[rev-vdW-DF2] *CH3CH2I → *CH3CHI + *H on PF3*-precovered Rh(111), 3.0 PF3* nm⁻², slab area 1.01 × 10⁻¹⁴ cm² per cell (remark: this method missed its lab check on clean surfaces' barriers; the barrier may be too high, as the path starts above the reactants' lowest state; only an estimate, as no saddle converged; a reactant or product has no intact minimum; the clean surface's value is doubtful; further bonds break past the saddle): ΔΔE_TS (covered − clean, each vs. gas phase) = 0.37 eV
[r²SCAN+rVV10//rev-vdW-DF2] N2O* → NO* + N* on Mo(110), 1.1 C6H5CH3 per nm² precoverage, slab area 1.75 × 10⁻¹⁴ cm² per cell (remark: the same calculation in rev-vdW-DF2 missed its lab check on clean surfaces' barriers; the clean surface's cell may differ in width; the clean surface's value is doubtful; the top lies below the separated reactants or products): ΔΔE_TS (covered − clean, each vs. gas phase) = -0.04 eV
[optB88-vdW//rev-vdW-DF2] the reaction (CH3)2NNH2* → CH3N(CH2)NH2* + H* on Ru(0001) precovered with 9.8 NH per nm², 1.02 nm² cell (remark: the same calculation in rev-vdW-DF2 missed its lab check on clean surfaces' barriers; the layer rearranges into a higher form than its reference, and a lower one may exist; it binds differently on the clean surface): ΔΔE_TS (covered − clean, each vs. gas phase) = 1.56 eV